{"compound": "NbAs", "space_group": "I41md", "system": "free-standing 0.68 nm thick (112) film, 6 atomic layers, unlike faces with the top one Nb-terminated, with 3.2 Cl atoms/nm² adsorbed in an ordered layer on the top face, 300 K, current along [11-1]", "method": "DFT-r2SCAN", "remark": "not checked against measurements; magnetic here, unlike the bulk, perhaps spuriously; functionals differ widely on its moments; very sensitive to the Fermi level; for the clean film: gapped, so only thermal carriers conduct and the value is very unsure", "ballistic conductance ratio G/G_clean (same crystallographic direction)": 1.36}
{"compound": "TiSi2", "space_group": "Fddd, orthorhombic", "system": "freestanding 1.24 nm (111) film, axes labelled so that a is shortest and c longest, 20-layer slab, both surfaces Si-terminated, cut plane 0.28 Å above the next Si layer, 4.4 F atoms/nm² in an ordered overlayer on the upper surface, T = 300 K, transport along [1-10]", "method": "DFT-r2SCAN", "remark": "not checked against measurements; for the clean film: partly reconstructed from the ideal cut", "ballistic conductance ratio G/G_clean (same crystallographic direction)": 0.913}